Calculated properties

According to ωB97M-V//ωB97X-D3(BJ), the gas-phase dissociation AlH3(OMe2)⁺ → AlH2(OMe2)⁺ + H (remark: not checked against measurements) has a fragmentation energy at 0 K of 0.21 eV.
According to LAK on r²SCAN geometries, an O atom (neighbours Ga at 1.86 Å (which has 3 O), Ga at 2.08 Å (6 O), In at 2.16 Å (4 O), In at 2.32 Å (6 O); 3.22 Å from the defect) at an O vacancy holding one H (charge 0; as H on metal; the missing O was bonded to 1 In, 2 Ga and 1 Zn; nearest metals In at 1.8 Å, Ga at 2.0 Å, Zn at 2.2 Å, Ga at 2.5 Å and Ga at 3.5 Å) in amorphous In-Ga-Zn oxide (In:Ga:Zn = 3:2:1) (remark: a learned potential made the glass; it may ionize in a larger cell; this form is never the stable one in HSE06) has a s-projected atomic spin population (PAW sphere) of 0.006 electrons and a spin-up minus spin-down p occupancy of the atom's PAW sphere of 0.056 electrons.
At the transition-state theory on r²SCAN-D4//PBE0-D3(BJ) level, the gas-phase reaction SiH3(NMe2) + HF → SiH3F + HNMe2 (remark: not checked against measurements; the barrier from the reactants' complex may be much higher) shows a log10 of the pseudo-first-order rate coefficient (s⁻¹) at 200 °C under 100 Pa of the co-reactant of 2.6, a log10 of the pseudo-first-order rate coefficient (s⁻¹) at 300 °C under 100 Pa of the co-reactant of 2.5 and a log10 of the pseudo-first-order rate coefficient (s⁻¹) at 400 °C under 100 Pa of the co-reactant of 2.5.
At the r²SCAN+rVV10 level, bis(ethylcyclopentadienyl)ruthenium adsorbed on a full inhibitor layer of (dimethylamino)trimethylsilane (bound by SiMe3(NMe2) → SiC5H14N* + ½ H2; 2.0 per nm²) on clean Mo(110) surface (1.54 nm² surface unit cell) (remark: the adsorbed precursor has a lower state, perhaps behind a barrier) shows a d_min(H_molecule–H_inhibitor) of 2.19 Å, a Ru height of the precursor above the pristine layer's top heavy atom of 2.4 Å and a total Bader charge of the adsorbed molecule of -0.01 e.
According to LAK + Landauer transport, the twin boundary on (133) in C54 TiSi2 (axes labelled so that a < b < c) (remark: the same calculation in r2SCAN missed its lab check on pure metals' clean boundaries) has a RA of 1.72 fΩ m², a mean reflection coefficient for electrons of 51.9 % and a Landauer conductance per unit area of 0.3015 ×10¹⁵ S/m².
At the GGA-PBEsol level, C15 LaOs2 in Fd-3m (r2SCAN structure) shows a G/A (ballistic) across (001) of 0.701 ×10¹⁵ S/m², a G/A (ballistic) across (110) of 0.693 ×10¹⁵ S/m² and a G/A (ballistic) across (111) of 0.695 ×10¹⁵ S/m².
According to binary-encounter-Bethe (BEB) theory on Hartree-Fock orbitals with an ωB97M-V threshold, gaseous SiClBr3 (name: tribromochlorosilane) (remark: not checked against measurements) has a maximum total electron-impact ionization cross section of 16.5 Å² and an electron energy at the ionization cross section maximum of 66 eV.
At the r²SCAN level, a Ti vacancy in a stack of monoclinic HfO2(010) between TiN(001) electrodes (at interface 1 in the electrode's terminating plane, bound to 5 N + 1 O, defect density 9.4×10¹³ per cm²) (remark: one site in one model; only its sign was checked against measurements) shows a ΔΦe, positive for increasing effective work function of 0.42 eV.
According to r²SCAN, the complex of an interstitial O atom and a substitutional S_Cu defect in Cu in #225 (cell with 108 lattice sites, defect–defect distance 3.85 Å, 1 bridging host atom, O 6-fold coordinated to Cu) has an excess relaxation volume of the pair over the two separated defects combined of 0.2 Å³, a largest displacement among the host lattice atoms of 0.25 Å, a Bader charge on O of -1.14 e, a shortest O-Cu interatomic distance of 1.94 Å, a Bader charge on S of -0.75 e and a shortest S-Cu interatomic distance of 2.41 Å.
At the RPBE level, the Rh vacancy on Rh/Si-terminated MnP-type RhSi(010) (ideal cut) (remark: the same calculation in r2SCAN missed its lab check on pure metals' adatoms) shows a migration barrier along [100] of 0.85 eV and a total activation energy of diffusion (E_form + E_mig) in the [100] direction, stoichiometric crystal at 300 °C of 1.58 eV.
At the DLPNO-CCSD(T)/CBS//B3LYP-D4 plus ωB97M-V/SMD solvation level, the aqueous cleavage of the Si-As bond of SiH2(OH)-AsH2 (a cluster model of arsenic-doped silicon) by OH⁻ (3 additional explicit water molecules, 1 M etchant, associative mechanism) (remark: this method missed its lab check) shows a Gibbs energy change ΔG for forming the prereaction complex from the separated reactants at 25 °C of -15.4 kJ/mol, a free energy of TS1 (Si–O formation with H transfer) relative to the isolated reactants at 25 °C of 45.3 kJ/mol, a relative free energy ΔG of the adduct IM1 at 25 °C (separated reactants taken as zero) of -2.3 kJ/mol, a relative Gibbs energy ΔG of INT2 (bond cleaved, incoming group bound to the central atom, 25 °C, separated reactants as zero) of -36.7 kJ/mol, a Gibbs free energy change at 25 °C from the isolated reactants to the third transition state (transfer of hydrogen) of -15.1 kJ/mol and a product-complex free energy at 25 °C, referenced to the free reactants of -73.8 kJ/mol.
At the PBEsol on HSE06 geometries level, a nearest-neighbor O_{i}–Pt_{Si} pair in Si (charge -1, spin 1/2, about Cs symmetry, nucleus: Pt with 4 Si at 2.29 to 2.34 Å, part of the defect and with the most spin) (remark: transition-metal guests' couplings missed their lab check; not a gapped ground state in this method; sensitive to the k-mesh; rough, as it's sensitive to the k-mesh; the orbital term is left out, and may be large) shows a b(¹⁹⁵Pt) (A∥ = a_iso + 2b) of 133 MHz.
At the transition-state theory on RPBE//r²SCAN+rVV10 level, the etch step (*Ge)(*Si)Si(OH)2 + H2O(g) → (*Ge)Si(OH)3 + *SiH (H2O breaking the Si-Si back bond; once the site has reacted with 1 H2O) on (2×1) Si0.5Ge0.5(100) with one hydrogen atom chemisorbed on each atom of the surface dimers (at the Si that starts bonded to O at 1.64, O at 1.65, Si at 2.36 and Ge at 2.41 Å, whose 2.36 Å bond breaks, 1.22 nm² cell) (remark: r2SCAN+rVV10 missed its lab check on barriers; one random arrangement of the alloy) shows a log base 10 of the number of barrier crossings per second per open site from the gas at 25 °C and 1 Torr of -20.4, a log base 10 of the number of barrier crossings per second per open site from the gas at 250 °C and 1 Torr of -10.9, a log base 10 of the number of barrier crossings per second per open site from the gas at 600 °C and 1 Torr of -5.8 and a log10 of the elementary-step rate constant in s⁻¹ from the adsorbed state at T = 25 °C of -12.4.
At the r²SCAN+rVV10 level, Zr(NEtMe)4 adsorbed on TiN(111), with a full layer of O in the places of the next N, and H on one O in three (molecular adsorbate, areal density 0.62 nm⁻²) (remark: an idealized termination; at best metastable, as a reacted form is lower in r2SCAN+rVV10) shows a surface deformation energy of 0.02 eV, an adsorbate distortion energy of 0.12 eV, an interaction energy of the deformed adsorbate and surface of -1.28 eV and an Ec^nl contribution to E_ads of -0.83 eV.
According to HSE06 ΔSCF on r²SCAN geometries, Hg_{Ga} in ZnGaInO4 in #10 (Ga and Zn ordered in rows, charge -1, atom: Zn with 5 O at 1.99 to 2.12 Å, 3.2 Å from the defect) (remark: such values missed their lab check, which had only other elements) has a ΔEB(Zn 2p) relative to the perfect crystal of -0.58 eV.
At the optB88-vdW//rev-vdW-DF2 level, Ni23B6 in #225 (remark: not checked against measurements) shows a formation enthalpy at 298 K including harmonic vibrational contributions of -0.175 eV per atom.
According to PBE0-D3(BJ), the gas-phase reaction Ir(hfac)(chd) → Ir(chd) + hfac (chd: 1,3-cyclohexadiene, hfac: hexafluoroacetylacetonato) (remark: not checked against measurements) has a bond dissociation enthalpy, ΔH_298 of 527.6 kJ/mol and a molar reaction entropy Δ_rS_m at 298 K and 1 bar of 229 J/(mol K).
According to r²SCAN+rVV10, a Ru atom (in C10H9Ru; bonded to 10 C) of the adsorbed product of the step RuCp2 → C10H9Ru* + H* (RuCp2 dissociates at a C-H bond of a ring) on (2×2)-O_hcp/Ru(0001) at θ_O = 0.25 (adsorption density 0.99 nm⁻²) (remark: the product may have lower forms) has a min. Ru-C bond distance of 2.15 Å, a longest Ru-C bond distance of 2.20 Å and a height relative to the topmost heavy atom of the surface before adsorption of 2.7 Å.
According to r²SCAN+rVV10, a short-circuited metal-ferroelectric-metal capacitor of P4mm BaTiO3(001) with RuO2-terminated SrRuO3(001) as the metal (13 cation planes thick, ending in BaO, cubic perovskite SrRuO3 strained to fit the film, abrupt single-domain model, at the interface that the polarization points toward) (remark: not checked against measurements) has an areal density of Ba(film)–Ru(electrode) contacts of 25.4 per nm², a minimum distance between Ba in the film and Ru in the electrode of 3.42 Å, an average length of interfacial contacts between Ba atoms of the film and Ru atoms of the electrode of 3.42 Å, an areal density of Ba(film)–Sr(electrode) contacts of 6.4 per nm², a minimum distance between Ba in the film and Sr in the electrode of 3.94 Å and an average length of interfacial contacts between Ba atoms of the film and Sr atoms of the electrode of 3.94 Å.
At the r²SCAN level, a stack of amorphous Ta2O5 between TiN(001) electrodes with 5.2 more O per nm² (interface 1) (remark: one small model of the interface; the same calculation in HSE06 failed its lab check on electron barriers) shows an EF − E_VBM of the oxide of 2.63 eV.
According to TASK on r²SCAN+rVV10 geometries, a shorted metal-ferroelectric-metal structure of Pca2_1 Hf0.5Zr0.5O2(001) with W(110) as top and bottom electrodes (8 cation planes thick, ordered alloy, bcc W strained to fit the film, abrupt single-domain model, polarization counted from cubic fluorite, with 1/2 O removed for each outermost cation at its top interface, polarized away from the top interface) (remark: not checked against measurements) has a Δ(E_CBM − EF) at the top interface relative to the stoichiometric termination of -0.02 eV.
At the r²SCAN+rVV10 level, polar orthorhombic (Pca21) ZrO2 with Ti on 6.25% of the cation sites ((001) film at -1% biaxial strain, one quasi-random Zr30Ti2O64 cell, uniform polarization reversal with oxygen crossing the cation planes, through Pbcm) shows a transition-state volume per cation of 32.59 Å³ and a calculated band-gap energy (at the transition state) of 3.56 eV.
At the vdW-DF2 level, Hf(MeCp)2Me(OMe) adsorbed on W(110), with half a layer of O in threefold hollows (2×1) (coverage 0.59 per nm², reacted: split into HfC13H17O (on O) and CH3 (on W), 1 Hf-C bond opened) (remark: not checked against measurements; other products may be lower) shows a reactive adsorption energy from the gas (negative if exothermic) of -1.33 eV.
At the LAK with a full core hole on r²SCAN geometries level, an O atom (of a hydroxyl; neighbours Ga at 1.91 Å (which has 4 O), Zn at 2.00 Å (4 O); H at 0.968 Å; 0.97 Å from the defect) at interstitial H (charge +1; as a hydroxyl; nearest metals Ga at 2.4 Å, Zn at 2.5 Å, Ga at 3.2 Å, In at 3.3 Å and In at 3.6 Å) in In-Ga-Zn oxide (amorphous, 1:1:2 metal atomic ratio) (broadened by 1 eV, energy scale aligned to the experimental peak of ZnO) (remark: not checked against measurements; a learned potential made the glass) shows an oxygen K-shell absorption cross-section σ at the spectrum's only peak of 1.73 Mb.
According to r²SCAN-D4//ωB97X-D3(BJ), the gas-phase dissociative electron attachment e⁻ + SiH(OEt) → Si(OEt) + H⁻ (remark: not checked against measurements) has a 0 K thermochemical limit for the reaction of 2.35 eV.
According to r²SCAN+rVV10, a 4-layer stack of BN in Ab Bc Cb Ba stacking (atomic planes listed from the bottom, A/B/C for anions and a/b/c for cations) has a unit-cell parameter frozen at the single-layer value of 2.498 Å.
At the r²SCAN+rVV10 level, a neutral In atom on Si's site in strained Si(001)-2x1:H (+3.0% in-plane, negative for compression) (surface cell area 2.51 nm²) shows a mean In-host bond distance (In in the 6th atomic layer) of 2.56 Å, a mean length of the In atom's bonds to the host (in the ninth atomic layer) of 2.55 Å and a mean length of the In atom's bonds to the host (in the top atomic layer, without that site's H) of 2.58 Å.
According to HSE, Sb_Mo defect in a free-standing 2H-MoTe2 monolayer (remark: such values missed their lab check) has a (0/−1) level relative to the valence band maximum of 0.88 eV, a (0/−1) level's depth below the conduction band minimum of 0.69 eV and an ε(0/-1) vs. vacuum of -4.33 eV.
At the r²SCAN level, monolayer Ga2Se3 in the α-In2Se3 structure (+2% equibiaxial strain, uniform 180° polarization switching, no cell relaxation) (remark: not checked against measurements; rough) shows a barrier out of a deeper well on the path of 41 meV per 5-atom cell.
At the ωB97M-V//ωB97X-D3(BJ) level, the gas-phase dissociation RhCp(chd)⁺ → RhCp⁺ + chd (chd: 1,3-cyclohexadiene) (remark: not checked against measurements) shows a fragmentation energy at 0 K of 3.04 eV.
According to rev-vdW-DF2, the reaction Ta(NH)I2* → Ta(HI)NI* on N-terminated ε-TaN(10-11) (remark: this method missed its lab check) has a forward activation barrier from the adsorbed reactant of 2.58 eV.
At the r²SCAN on HSE06 geometries level, N_{O} in low quartz (SiO2) (charge state +1, total spin 1, approximate point group C1) (remark: HSE06, which gave the structure, may spread the hole too far) shows a combined contribution of all nitrogen atoms to the net spin magnetisation of 1.70 electrons, a combined contribution of all oxygen atoms to the net spin magnetisation of 0.32 electrons and a combined contribution of all silicon atoms to the net spin magnetisation of -0.02 electrons.